Computed values

- ZnInAlF6 (Imma): HSE06 hybrid DFT calculated band gap 5.01 eV
- Ta6CoRh5 (Immm): r2SCAN meta-GGA average atomic basin volume of tantalum from Bader analysis 13.9 Å3, average atomic basin volume of cobalt from Bader analysis 13.6 Å3, average atomic basin volume of rhodium from Bader analysis 17.5 Å3
- Ba(XeF2)5(AsF6)2 (Fmmm): r2SCAN + spin-orbit coupling valence-band spin splitting 0.00 meV, linear-in-k valence-band spin-splitting parameter 0.00 eV Å, conduction-band spin splitting 0.00 meV, conduction-band spin-splitting coefficient α 0.00 eV Å
- Nb3Mn8Ga (P3m1): r2SCAN meta-GGA ρ × λ (worst axis) 53.1 ×10⁻¹⁶ Ω m²
- Zr5Ga2Sn2 (Cmce): r2SCAN meta-GGA calculated band gap 0.00 eV
- Nb8PdSi2Sb4 (I-42m): r2SCAN meta-GGA real relative permittivity (n² − k²) at 633 nm 4.1, ε_2 at 633 nm 24
- D03 Fe3Si: r2SCAN meta-GGA real relative permittivity (n² − k²) at 633 nm 6.9, ε_2 at 633 nm 43
- NiAg2Au8 (C2/m): r2SCAN meta-GGA number of 3d electrons per nickel atom in filled states 9.0, nickel 3d band centre (filled states only, Fermi level at zero) -0.96 eV, number of 4d electrons per silver atom in filled states 9.9, silver 4d band centre (filled states only, Fermi level at zero) -4.62 eV, number of 5d electrons per gold atom in filled states 9.8, gold 5d band centre (filled states only, Fermi level at zero) -4.37 eV
- Na2PuBr6 (Pnnm): HSE06 hybrid DFT calculated band gap 2.15 eV
- 4Hb-TaSe2 (P63/mmc): HSE06 hybrid DFT calculated band gap 0.00 eV; vs measured: TaSe2 (phase not stated): band gap = 0 eV (a metal, no gap)
- Sr2Ga2Al (C2/m): r2SCAN meta-GGA volume-specific absorption cross-section σ_abs/V of a small sphere in H₂O (400–700 nm) 21 μm²/μm³, volume-specific absorption cross-section σ_abs/V of a small sphere in H₂O (700–1350 nm) 6.6 μm²/μm³
- Li2SrThSe4 (P2/m): r2SCAN+rVV10 average atomic basin volume of lithium from Bader analysis 4.3 Å3, average atomic basin volume of strontium from Bader analysis 18.5 Å3, average atomic basin volume of thorium from Bader analysis 21.9 Å3, average atomic basin volume of selenium from Bader analysis 38.5 Å3
- TiV5Ir2 (P-4m2): r2SCAN meta-GGA average Bader charge of Ti 1.21 e, average Bader charge of V 0.75 e, average Bader charge of Ir -2.48 e
- AgSbSBr2 (Cmcm): r2SCAN+rVV10 principal component of the electric field gradient at the silver site -9.87 ×10²¹ V/m², asymmetry parameter of the electric field gradient at Ag 0.37, principal component of the electric field gradient at the antimony site 14.6 ×10²¹ V/m², asymmetry parameter of the electric field gradient at Sb 0.99, absolute value of eQV_zz/h at the antimony nucleus 192 MHz, highest nuclear quadrupole resonance frequency of antimony 51.0 MHz
- BaZrV2O8 (P-3m1): HSE06 hybrid DFT calculated smallest direct band-gap energy E_g,dir 4.55 eV, calculated E_g (with SOC) 4.53 eV
- CsErZnSe3 (Cmcm): r2SCAN+rVV10 m*_DOS (electrons) 0.84 mₑ, N_C (300 K) 1.9e+19 cm⁻³, energy separation to the next conduction band 0.27 eV, valence-band hole effective mass 0.65 mₑ, valence band DOS mass 1.1 mₑ, effective DOS N_v (T = 300 K) 3e+19 cm⁻³